Calculated properties

When N4NbTi3 (I4/mmm) ((110) in-plane biaxial strain of +1%, no out-of-plane cell relaxation) is calculated with GFN1-xTB (tight binding), the strain-induced change in total energy is 3.035 meV/atom and the direction-averaged in-plane stress σip (positive for tension) is 5.198 GPa.
When Bi2Ga4PSb (I-42m) (+4.5% strain along [001], no Poisson relaxation) is calculated with PBE, the strain-induced change in total energy is 12.22 meV/atom and the stress along the uniaxial loading direction (positive for tension) is 2.939 GPa.
When ordered Zr0.5Ti0.5O2 (Cmmm) ((100) in-plane biaxial strain of +1.6%, no out-of-plane cell relaxation) is calculated with PBE, the strain-induced change in total energy is 9.142 meV/atom and the direction-averaged in-plane stress σip (positive for tension) is 7.862 GPa.
When TaW7 (P2/m) (-1.5% uniaxial deformation along [001]) is calculated with PET-OMat-S (machine-learned potential), the strain-induced change in total energy is 3.919 meV/atom and the stress along the uniaxial loading direction (positive for tension) is -5.153 GPa.